* amorphous InGaZnO4 (cooled at 270 K/ps), O atom (bonded to 2 Ga and 2 Zn at 1.84 to 2.04 Å), defect-free, quenched sample 6: r2SCAN with semicore states (remark: such values missed their lab check; a learned potential made the glass) quadrupole coupling C_Q of ¹⁷O -3.19 MHz